{"formula": "monoclinic Y₂GeSiO₇", "sg": "Cm", "xc": "PBEsol", "static dielectric constant ε0": 10.1}